MnVP (space group P-62m, No. 189) by r2SCAN => volume dependence of the magnetic moment, ∂ln m/∂ln V 2.58, bulk modulus 162 GPa
GaPtMnCr (space group F-43m, No. 216) by r2SCAN => volume dependence of the magnetic moment, ∂ln m/∂ln V 0.85, bulk modulus 125 GPa